First-principles data

When a surface O atom (bonded to H and 2 La, and to Hf of the adsorbate; level with the adsorbate-free surface's top heavy atom) beside the adsorbed product of the step O-Hf(NMe2)3* + H2O → O-Hf(NMe2)2(OH)* + HNMe2 (earlier: Hf(NMe2)4 binds at O-H and loses NMe2 as HNMe2) on hydroxylated hexagonal La2O3(0001) surface at a coverage of 10.0 OH nm⁻² (coverage 0.83 per nm²) is calculated with r2SCAN on r2SCAN+rVV10 geometries (remark: one of several forms of this termination; the surface is metastable, as it has a lower form; the product may have lower forms; a little less sure, as it converged slowly), the final-state partial charge on O from Bader analysis, including the charge of the core hole is -0.85 e.
When a surface O atom (bonded to 3 In, and to In of the adsorbate; 0.4 Å below the adsorbate-free surface's top heavy atom) beside the adsorbed product of the step O-InMe2* + O3 → O-InMe(CH2-OOOH)* (earlier: InMe3 binds at O-H and loses Me as CH4) on hydroxylated bixbyite In2O3(111) surface with 3.4 bridging OH groups per nm² (coverage 0.56 per nm²) is calculated with r2SCAN on r2SCAN+rVV10 geometries (remark: the product may have lower forms), the ground-state Bader charge of O is -1.29 e and the final-state partial charge on O from Bader analysis, including the charge of the core hole is -0.82 e.
When an O atom (bonded to C and Ti, and to Ir of the surface; one of 3 alike) of intact adsorbed Ti(OMe)4 on Ir(111) with a quarter monolayer of O adsorbed at fcc hollows in a (2×2) pattern (coverage 0.98 per nm²) is calculated with r2SCAN on r2SCAN+rVV10 geometries (remark: a bond of the surface opens), the ground-state Bader charge of O is -1.09 e, the final-state partial charge on O from Bader analysis, including the charge of the core hole is -0.71 e, the number of electrons gained by the adsorbate on core-hole formation from Bader analysis, which overestimates the charge transfer is 0.56 and the CLS_max − CLS_min for O 1s over like atoms (initial state) is 0.38 eV.
We ran r2SCAN on r2SCAN+rVV10 geometries on a surface O atom (bonded to H and 2 Ti; 1.2 Å below the adsorbate-free surface's top heavy atom) beside intact adsorbed SiF4 on (001)-oriented anatase TiO2 after surface hydroxylation (4.7 × 10¹⁴ terminal OH groups/cm²) (coverage 0.78 per nm²) (remark: the real surface's full reconstruction is left out) and found that its ground-state Bader charge of O is -1.25 e and its final-state partial charge on O from Bader analysis, including the charge of the core hole is -0.82 e.